How well do first-principles methods describe Hf2InN (P63/mmc)?

### Lattice constant c
| source | value | notes |
|---|---|---|
| DFT (r2SCAN) | 14.77 Å | calculated |
| expt. | 14.74 Å | Cr2AlC type |